Calculated properties

Calculations on the loss of F from Al(CH₃CH(CH₂)CH₃)F* forming Al(CH₃CH(CH₂)CH₃)* and F* over RuAl(100) (Al-terminated) with rev-vdW-DF2 yield a breaking Al-F bond distance at the TS of 3.76 Å, a magnitude of the imaginary vibrational wavenumber at the saddle point, slab kept rigid of 38 cm-1, a net Bader charge of the adsorbate at the transition state of -1.34 e and a zero-point energy correction to the forward activation energy of -0.04 eV. Calculations on the reaction AlHF2* → AlHF* + F* on Al/Ir-terminated IrAl(110) with rev-vdW-DF2 (remark: the saddle has no imaginary mode on a rigid slab) yield a breaking Al-F bond distance at the TS of 3.27 Å, a net Bader charge of the adsorbate at the transition state of 0.12 e and a zero-point energy correction to the forward activation energy of -0.02 eV.